Calculated properties

## CuGeO2 (Cmc21)
PBE results
formation energy from the elements: -0.78 eV/atom

## rhombohedral LaO4Ta (R-3m)
PBE results
formation energy from the elements: -3.06 eV/atom

## TiPd2Ir (Fm-3m)
PBEsol results
formation energy from the elements: -0.23 eV/atom

## Ta2S5 (Pbam)
MACE-MPA-0 (machine-learned potential) results
formation energy from the elements: -0.64 eV/atom

## ZrIr4Ga (F-43m)
PBE results
remark: doubtful: it includes the strain energy of another functional's geometry
formation energy from the elements: -0.24 eV/atom

## tetragonal CS2Sn2 (I4/mmm)
PET-MAD-S 1.6 (machine-learned potential) results
remark: doubtful: it includes the strain energy of another functional's geometry
formation energy from the elements: 0.55 eV/atom

## rhombohedral Cr3MoSi4 (R3)
PBE results
remark: doubtful: it includes the strain energy of another functional's geometry
formation energy from the elements: -0.27 eV/atom

## orthorhombic Al3As2Ga2P3 (Imm2)
rSCAN results
remark: doubtful: it includes the strain energy of another functional's geometry
formation energy from the elements: -0.61 eV/atom

## orthorhombic Hf3Si8W (Amm2)
PET-OMat-S (machine-learned potential) results
formation energy from the elements: -0.39 eV/atom

## trigonal AlAsGa2Sb2 (P3m1)
PBEsol results
formation energy from the elements: -0.16 eV/atom

## MoS2, sheet
PBE results
formation energy from the elements: -0.72 eV/atom

## tetragonal BaO6SrTi2 (P4/mmm)
PBEsol results
formation energy from the elements: -3.24 eV/atom

## Ba2SrSeO6 (Fm-3m)
r²SCAN results
formation energy from the elements: -2.36 eV/atom

## tetragonal BaCu2Se2 (I4/mmm)
PET-OMAD-S (machine-learned potential) results
formation energy from the elements: -0.88 eV/atom

## orthorhombic CoGePdSi (Pmn21)
r²SCAN results
remark: doubtful: it includes the strain energy of another functional's geometry
formation energy from the elements: -0.30 eV/atom

## trigonal Ba2Hf3O9Sr (P-3m1)
WC results
remark: doubtful: it includes the strain energy of another functional's geometry
formation energy from the elements: -3.41 eV/atom

## tetragonal C2NbZr (P4/mmm)
PET-MAD-S 1.6 (machine-learned potential) results
formation energy from the elements: -0.85 eV/atom

## RuIr2Co3 (P3m1)
MACE-MPA-0 (machine-learned potential) results
formation energy from the elements: 0.08 eV/atom

## cubic Ba6O2PbSn (Fm-3m)
LDA results
remark: doubtful: it includes the strain energy of another functional's geometry
formation energy from the elements: -1.55 eV/atom

## TaHf2N3 (Cm)
PBEsol results
formation energy from the elements: -1.49 eV/atom

## SnPbSeTe (Pm)
PET-MAD-S 1.6 (machine-learned potential) results
remark: doubtful: it includes the strain energy of another functional's geometry
formation energy from the elements: -0.46 eV/atom

## tetragonal GaNiPt6 (P4/mmm)
PBEsol results
formation energy from the elements: -0.23 eV/atom

## hexagonal TeY (P-6m2)
r²SCAN results
formation energy from the elements: -1.51 eV/atom

## rhombohedral AlN4Y3 (R-3m)
r²SCAN results
formation energy from the elements: -1.71 eV/atom